First-principles data

crystal; symmetry; case; theory; remark; result
NiSi2; Fm-3m; Pd dissolved, Δμi ≤ 0 and vacancy E_f ≥ 0 as the only bounds on the rich limits, no limits from other compounds; RPBE on r²SCAN geometries; not checked against measurements; "equilibrium interstitial diffusion activation energy Q in the Ni-rich limit, measured from its lowest-energy site 3.98 eV; equilibrium interstitial diffusion activation energy Q in the Si-rich limit, measured from its lowest-energy site 3.51 eV"
VN; P-6m2; Pd dissolved, Δμi ≤ 0 and vacancy E_f ≥ 0 as the only bounds on the rich limits, no limits from other compounds; optB86b-vdW on r²SCAN geometries; not checked against measurements; "equilibrium interstitial diffusion activation energy Q in the V-rich limit, measured from its lowest-energy site 8.60 eV; equilibrium interstitial diffusion activation energy Q in the N-rich limit, measured from its lowest-energy site 11.34 eV"
TiSi2; Cmcm; Au dissolved, Δμi ≤ 0 and vacancy E_f ≥ 0 as the only bounds on the rich limits, no limits from other compounds; optB86b-vdW on r²SCAN geometries; not checked against measurements; "equilibrium interstitial diffusion activation energy Q in the Ti-rich limit, measured from its lowest-energy site 5.93 eV; equilibrium interstitial diffusion activation energy Q in the Si-rich limit, measured from its lowest-energy site 5.08 eV"
Ti2N; P42/mnm; Zn dissolved, Δμi ≤ 0 and vacancy E_f ≥ 0 as the only bounds on the rich limits, no limits from other compounds; RPBE on r²SCAN geometries; not checked against measurements; "equilibrium interstitial diffusion activation energy Q in the Ti-rich limit, measured from its lowest-energy site 0.99 eV; equilibrium interstitial diffusion activation energy Q in the N-rich limit, measured from its lowest-energy site 2.76 eV"
Ti5Si3; P63/mcm; dissolved Rh, rich limits set by the pure elements or spontaneous vacancies, ignoring other compounds; r²SCAN; "not checked against measurements; this route is in doubt"; "equilibrium interstitial diffusion activation energy Q in the Ti-rich limit, measured from its lowest-energy site 1.85 eV; equilibrium interstitial diffusion activation energy Q in the Si-rich limit, measured from its lowest-energy site 2.19 eV"
Ni3Si; Pm-3m; Ag dissolved, Δμi ≤ 0 and vacancy E_f ≥ 0 as the only bounds on the rich limits, no limits from other compounds; r²SCAN; not checked against measurements; "equilibrium interstitial diffusion activation energy Q in the Ni-rich limit, measured from its lowest-energy site 5.33 eV; equilibrium interstitial diffusion activation energy Q in the Si-rich limit, measured from its lowest-energy site 5.60 eV"
Nb; Im-3m; Zn dissolved; RPBE on r²SCAN geometries; the same calculation in r2SCAN missed its lab check; equilibrium activation enthalpy of interstitial diffusion, with its most stable site as the zero of energy 3.09 eV
WN; Pm-3m; Bi dissolved, Δμi ≤ 0 and vacancy E_f ≥ 0 as the only bounds on the rich limits, no limits from other compounds; r²SCAN; "not checked against measurements; this route is in doubt"; "equilibrium interstitial diffusion activation energy Q in the W-rich limit, measured from its lowest-energy site 4.93 eV; equilibrium interstitial diffusion activation energy Q in the N-rich limit, measured from its lowest-energy site 5.88 eV"
ZrB2; P6/mmm; Li dissolved, Δμi ≤ 0 and vacancy E_f ≥ 0 as the only bounds on the rich limits, no limits from other compounds; optB86b-vdW on r²SCAN geometries; "not checked against measurements; may not be converged with the cell's size; this route is in doubt"; "equilibrium interstitial diffusion activation energy Q in the Zr-rich limit, measured from its lowest-energy site 3.61 eV; equilibrium interstitial diffusion activation energy Q in the B-rich limit, measured from its lowest-energy site 6.77 eV"
W2C; P-31m; dissolved Be, rich limits set by the pure elements or spontaneous vacancies, ignoring other compounds; PBEsol on r²SCAN geometries; not checked against measurements; "equilibrium interstitial diffusion activation energy Q in the W-rich limit, measured from its lowest-energy site 2.93 eV; equilibrium interstitial diffusion activation energy Q in the C-rich limit, measured from its lowest-energy site 3.03 eV"
TiC; Fm-3m; Na dissolved, Δμi ≤ 0 and vacancy E_f ≥ 0 as the only bounds on the rich limits, no limits from other compounds; PBEsol on r²SCAN geometries; not checked against measurements; "equilibrium interstitial diffusion activation energy Q in the Ti-rich limit, measured from its lowest-energy site 3.78 eV; equilibrium interstitial diffusion activation energy Q in the C-rich limit, measured from its lowest-energy site 4.45 eV"
RuSi; Pm-3m; Sb dissolved, Δμi ≤ 0 and vacancy E_f ≥ 0 as the only bounds on the rich limits, no limits from other compounds; optB86b-vdW on r²SCAN geometries; not checked against measurements; "equilibrium interstitial diffusion activation energy Q in the Ru-rich limit, measured from its lowest-energy site 8.62 eV; equilibrium interstitial diffusion activation energy Q in the Si-rich limit, measured from its lowest-energy site 8.02 eV"